HgF$_2$ (110) (Fm$\bar{3}$m, no. 225), 9.8 Å slab
functional: BEEF-vdW
electron affinity: 6.34 eV

ordered Ta$_{0.1875}$Nb$_{0.8125}$ (Amm2, no. 38), neutral Nb vacancy (site 2 of 7), 32-atom supercell
functional: HSE06
density of states within about 0.4 eV of the Fermi level: 1.040 states/eV per atom

YSc$_4$Ni$_5$ (P4/mmm, no. 123)
functional: GGA-PBEsol
density of states within about 0.4 eV of the Fermi level: 0.687 states/eV per atom

MgAl$_2$GeN$_4$ (Pm, no. 6), S at the N position (next to 1 Al, 1 Ge and 2 Mg), substituted fraction x = 1/16
functional: r²SCAN
substitution energy: 2.76 eV

CoPt$_2$ (I4$_1$/amd, no. 141)
functional: r²SCAN
lattice constant a: 3.847 Å
lattice constant c: 22.99 Å
density: 17.53 g/cm³
mean distance to the nearest neighbour: 2.674 Å
shortest distance between two atoms: 2.650 Å

TiTaMo$_2$ (110) (P4mm, no. 99), 6.7 Å slab
functional: HISS
calculated band gap: 0.00 eV

MnAu2Sn6 (Immm), (100) surface, 9.0 Å film
functional: r²SCAN
density of states within about 0.2 eV of the Fermi level: 0.439 states/eV per atom
spin polarisation near the Fermi level: -5.01 %
largest spin moment on one atom: 4.149 μB

seligmannite (CuPbAsS$_3$), neutral As vacancy (site 2 of 2), 24-atom supercell
functional: B3LYP
remark: doubtful: the moment doesn't fit the electron count, so bands are partly filled on this k-mesh
calculated widest gap near the Fermi level: 1.252 eV
calculated gap between filled and empty levels: 0.000 eV
net spin moment of the cell: 2 μB
largest spin moment on one atom: 0.416 μB
lab value: undoped CuPbAsS3 (orthorhombic, Pmn21): band gap 1.31 eV

Al6PAs4Sb (Pm)
functional: r²SCAN
lattice constant a: 7.012 Å
lattice constant b: 4.050 Å
lattice constant c: 9.919 Å

SrGa4O7 (Pmn21), neutral O vacancy (site 4 of 4), 48-atom cell, from the pure elements
functional: LDA
remark: doubtful: it includes the strain energy of another functional's geometry
defect formation energy: 4.84 eV

Ga5AlP3As3 (P3m1), Hg substituting for Ga (site 1 of 5), 1 in 15
functional: HSE06
calculated widest gap near the Fermi level: 1.118 eV
calculated gap between filled and empty levels: 0.000 eV

wurtzite SiC, Re at the Si position, substituted fraction x = 1/36
functional: r²SCAN
remark: doubtful
largest spin moment on one atom: 0.523 μB

Heusler TiCo$_2$Al (110) (Fm$\bar{3}$m, no. 225), 8.1 Å slab
functional: GGA-PBEsol
density of states within about 0.2 eV of the Fermi level: 0.706 states/eV per atom
largest spin moment on one atom: 0.000 μB

Y4Au3Zn (P4/mmm)
functional: LDA
density of states within about 0.2 eV of the Fermi level: 0.661 states/eV per atom

Ca$_2$PtAl$_3$ (R$\bar{3}$m, no. 166), Mg at the Ca position, dopant: Mg, 12.5%
functional: HSE12s
density of states within about 0.4 eV of the Fermi level: 0.361 states/eV per atom

BaSrZr$_2$O$_6$ (100) (I$\bar{4}$2m, no. 121), 8.7 Å slab
functional: TPSS
electron affinity: 2.00 eV

Ba$_2$SrB$_2$O$_6$ (C2/m, no. 12), neutral Sr antisite on the Ba site, relative to the pure elements, supercell of 33 atoms
functional: HSE06
remark: doubtful: it includes the strain energy of another functional's geometry
defect formation energy: 0.19 eV

La$_2$Cu$_3$Si (P6$_3$/mmc, no. 194)
functional: PET-MAD-S 1.6 (machine-learned potential)
lowest optical phonon at the zone centre (negative if imaginary): 73.62 cm⁻¹

Ba$_3$Nb$_2$TiO$_9$ (P$\bar{3}$m1, no. 164), neutral Ti antisite on the Nb site, 30-atom supercell
functional: r²SCAN
mean outward shift of the defect site's first shell of neighbours: -0.007 Å
largest shift of a host atom: 0.060 Å

SrSn$_2$Se$_3$ (P$\bar{3}$m1, no. 164)
functional: r2SCANh
calculated widest gap near the Fermi level: 0.942 eV
calculated gap between filled and empty levels: 0.942 eV

Sr$_4$Zr$_4$O$_{11}$ (P1, no. 1), neutral Sr vacancy (site 1 of 4), relative to the pure elements, supercell of 38 atoms
functional: HSE06
defect formation energy: 2.03 eV

A15 Nb$_3$Te, As at the Nb position, dopant: As, 2.08%
functional: r2SCAN+SOC
density of states within about 0.4 eV of the Fermi level: 0.524 states/eV per atom

MgSc$_2$O (11$\bar{2}$0) (R3m, no. 160), 8.0 Å slab
functional: HSE06
density of states within about 0.2 eV of the Fermi level: 0.619 states/eV per atom

Pt$_2$Ag$_3$ (I4/mmm, no. 139)
functional: SevenNet-0 (machine-learned potential)
bulk modulus: 138 GPa

La$_2$PtAl (R3m, no. 160), Sn at the Al position, substituted fraction x = 1/8
functional: rev-vdW-DF2
density of states within about 0.4 eV of the Fermi level: 0.743 states/eV per atom

SrNbIr (P4/nmm, no. 129), W at the Nb position, substituted fraction x = 1/8
functional: r²SCAN
substitution energy: 0.92 eV

InGa$_3$P$_3$Sb (11$\bar{2}$0) (P3m1, no. 156), 10.1 Å slab
functional: HSE06
remark: doubtful: it includes the strain energy of another functional's geometry
surface energy: 0.49 J/m2

Sc$_2$Ru$_3$Al (100) (Cmmm, no. 65), 10.8 Å slab
functional: r2SCAN+SOC
work function: 4.30 eV

CuNiO$_2$, thin (100)-oriented layer, thickness ≈ 7 Å, indices referred to the ordered cell, Li substituted for the outermost Cu
functional: GGA-PBEsol
net moment: 0.08 μB/atom

Mg$_4$Pt$_2$GaGe (11$\bar{2}$0) (P$\bar{6}$m2, no. 187), 4.4 Å slab
functional: r²SCAN
density of states within about 0.2 eV of the Fermi level: 0.575 states/eV per atom

TaCoCuAl (P4mm), (110) surface, 9.9 Å film
functional: GGA-PBEsol
density of states within about 0.2 eV of the Fermi level: 0.653 states/eV per atom

YScAlN$_3$ (P3m1, no. 156), neutral Y vacancy (site 2 of 2), 48-atom supercell
functional: WC
calculated widest gap near the Fermi level: 0.430 eV
calculated gap between filled and empty levels: 0.000 eV